RPBE ΔSCF on r²SCAN+rVV10 geometries gives a surface Ru atom (bonded to 6 Al and 4 Ru, and to 2 C and Ru of the adsorbate; 0.3 Å above the adsorbate-free surface's top heavy atom) beside reacted RuCp2 (split into C10H9Ru (on Al and Ru) and H (on Ru)) on bare RuAl(110) (coverage 1.00 per nm²) (remark: its lab check passed, but had no case like this; other products may be lower) a Ru 3d5/2 BE shift from the substrate signal of 0.44 eV.